Computed values

Crystal, Space group, Method, Magnetization M [μB/atom]
CrPt6Cu, I4/mmm, GGA-PBEsol, 0.27